Calculated properties

GaPd in Pm-3m by r2SCAN => density 10.03 g/cm³, energy above competing phases 96 meV/atom, cohesive energy 4.03 eV/atom, states at Fermi level 0.32 per eV per atom
Pb3Sb2Te6 in C2/m by r2SCAN+rVV10 => density 7.04 g/cm³, energy above competing phases 25 meV/atom, cohesive energy 3.02 eV/atom
rock-salt HMo by r2SCAN => density 9.20 g/cm³, energy above competing phases 61 meV/atom, states at Fermi level 0.47 per eV per atom
GaMgPd<sub>2</sub> in Fm-3m by r2SCAN => density 8.56 g/cm³, energy above competing phases -8 meV/atom, cohesive energy 3.90 eV/atom, states at Fermi level 0.37 per eV per atom
Au<sub>4</sub>NaSr in P6/mmm by PBEsol => density 11.21 g/cm³, states at Fermi level 0.27 per eV per atom
Bi<sub>2</sub>HgTe<sub>4</sub> in R-3m by vdW-DF-cx => density 8.38 g/cm³, states at Fermi level 0.05 per eV per atom
Sr2AlNbO6 in Fm-3m by r2SCAN+rVV10 => density 5.54 g/cm³, energy above competing phases -67 meV/atom, cohesive energy 6.52 eV/atom
cinnabar-type HgSe in P3221 by r2SCAN+rVV10 => density 8.89 g/cm³, energy above competing phases -157 meV/atom, cohesive energy 1.98 eV/atom [experiment: HgSe (F-43m): cohesive energy 344 kJ/mol (heats of formation); HgSe (tiemannite, F-43m): density 8.239 g/cm³ (calculated from X-ray cell)]
CsHfLiSe<sub>3</sub> in Cmcm by r2SCAN => density 5.62 g/cm³, energy above competing phases 6 meV/atom, cohesive energy 4.27 eV/atom
LuCo4B4 in P42/nmc by r2SCAN => density 8.92 g/cm³, energy above competing phases -10 meV/atom, states at Fermi level 0.33 per eV per atom
BaCaH<sub>3</sub> in Pm-3m by r2SCAN => density 3.40 g/cm³, cohesive energy 2.72 eV/atom, states at Fermi level 0.389 per eV per atom
NaNbSTe in R3m by r2SCAN => density 5.35 g/cm³, cohesive energy 4.24 eV/atom
Sb<sub>5</sub>Sn<sub>3</sub> in R-3m by r2SCAN => density 6.69 g/cm³, energy above competing phases 38 meV/atom, cohesive energy 2.79 eV/atom, states at Fermi level 0.26 per eV per atom
rock-salt AsLa in Fm-3m by r2SCAN => density 5.95 g/cm³
As<sub>8</sub>O<sub>11</sub> in P1 by r2SCAN => density 3.91 g/cm³, energy above competing phases 47 meV/atom
InNaNb<sub>2</sub>Te<sub>4</sub> in P-3m1 by r2SCAN+rVV10 => density 6.69 g/cm³, cohesive energy 4.00 eV/atom, states at Fermi level 0.125 per eV per atom
LuYSb2 in R-3m by r2SCAN+rVV10 => density 7.37 g/cm³, energy above competing phases 1 meV/atom, cohesive energy 4.94 eV/atom, states at Fermi level 0.11 per eV per atom
Cl<sub>5</sub>Nb in C2/m by r2SCAN+rVV10 => density 2.85 g/cm³, energy above competing phases -192 meV/atom, cohesive energy 3.80 eV/atom [experiment: Cl5Nb (monoclinic, C2/m): density 2.75 g/cm³]
NdPd2As2 in I4/mmm by r2SCAN+rVV10 => density 8.93 g/cm³, energy above competing phases 34 meV/atom, states at Fermi level 0.28 per eV per atom
Sn9P8S in I4/mmm by PBEsol => density 5.88 g/cm³, states at Fermi level 0.40 per eV per atom
IrSbZr in F-43m by r2SCAN+rVV10 => density 10.71 g/cm³, energy above competing phases -327 meV/atom, cohesive energy 6.55 eV/atom
Al<sub>2</sub>Cl<sub>2</sub>O<sub>5</sub>Y<sub>2</sub> in I4/mmm by r2SCAN+D4 => density 3.80 g/cm³
RhScTe in F-43m by r2SCAN => density 7.40 g/cm³, cohesive energy 5.11 eV/atom
Cs<sub>6</sub>OTe<sub>2</sub> in Fm-3m by r2SCAN+rVV10 => density 4.79 g/cm³, energy above competing phases -68 meV/atom, cohesive energy 2.70 eV/atom